Simulation summary

hexagonal KLa2Te3(10-10) in P6_3/mmc, hexagonal by r2SCAN+rVV10 -> work function 2.72 eV
tetragonal CaIr2Be2(112) in I4/mmm, tetragonal by DFT (r2SCAN) -> work function 4.13 eV
hexagonal rhodium monotelluride(11-20) in P6_3/mmc, hexagonal by DFT (r2SCAN) -> work function 4.61 eV
orthorhombic Ti2AsH(011) in Cmcm, orthorhombic by DFT (r2SCAN) -> work function 3.75 eV
orthorhombic La4310(001) in Cmce, orthorhombic by DFT (r2SCAN) -> work function 5.01 eV
BaIr4Sb12 in Im-3, (310) surface by r2SCAN+rVV10 -> work function 4.38 eV
cubic Hf3Pt(110) in Pm-3n, cubic by DFT (r2SCAN) -> work function 3.33 eV
tetragonal PtAg3(111) in I4/mmm, tetragonal by DFT (r2SCAN) -> work function 4.57 eV
orthorhombic Ti4Ru3Pt(112) in Pmmm, orthorhombic by DFT (r2SCAN) -> work function 4.48 eV
HgGeSe in P21/m, (110) surface by r2SCAN+rVV10 -> work function 4.08 eV
CaPd4Al in Cmmm, (221) surface by DFT (r2SCAN) -> work function 3.84 eV
cubic Y2OsRh(111) in Fm-3m, cubic by DFT (r2SCAN) -> work function 3.40 eV
triclinic Ti9O2N8(2-10) in P-1, triclinic by DFT (r2SCAN) -> work function 2.84 eV
orthorhombic HfZr3Si5Se(010) in Cmcm, orthorhombic by DFT (r2SCAN) -> work function 4.92 eV
Sc5Pt2In4 in Pbam, (401) surface by DFT (r2SCAN) -> work function 3.81 eV
hexagonal niobium phosphide(10-12) in P6_3/mmc, hexagonal by DFT (r2SCAN) -> work function 4.18 eV
TaW2Ge in P4/nmm, (001) surface by DFT (r2SCAN) -> work function 4.54 eV
tetragonal Mo4CrGe3(110) in I4/mcm, tetragonal by DFT (r2SCAN) -> work function 4.71 eV
NiTe3 in Pnnm, (102) surface, no spin by r2SCAN+rVV10 -> work function 4.88 eV
orthorhombic BaNi2P4(015) in Fddd, orthorhombic, spin-unpolarized by DFT (r2SCAN) -> work function 3.59 eV
orthorhombic Mn4ScN5(010) in Immm, orthorhombic by DFT (r2SCAN) -> work function 3.37 eV
orthorhombic KMoO3(010) in Cmcm, orthorhombic by DFT (r2SCAN) -> work function 1.81 eV
Rh2SnAs in P21, (10-2) surface by r2SCAN+rVV10 -> work function 4.63 eV
cubic NiIrGa2(111) in Fm-3m, cubic, spin-unpolarized by r2SCAN+rVV10 -> work function 4.56 eV
orthorhombic NbPd3(101) in Pmmn, orthorhombic by DFT (r2SCAN) -> work function 4.78 eV
hexagonal MgAu2Ga(11-20) in P6_3/mmc, hexagonal by DFT (r2SCAN) -> work function 4.58 eV
hexagonal Ru2Si(30-32) in P-62m, hexagonal by DFT (r2SCAN) -> work function 4.45 eV
rhombohedral Hf2GeTe2(0001) in R-3m, rhombohedral by DFT (r2SCAN) -> work function 5.08 eV
trigonal Co3Be2Si(10-12) in P-3m1, trigonal, spin-unpolarized by DFT (r2SCAN) -> work function 4.97 eV
Mg3Cu2 in P42/mnm, (310) surface by DFT (r2SCAN) -> work function 3.90 eV
tetragonal Na8Ca(100) in I4/mmm, tetragonal by DFT (r2SCAN) -> work function 2.61 eV
Ni3InN in Pm-3m, (111) surface, no spin by DFT (r2SCAN) -> work function 4.85 eV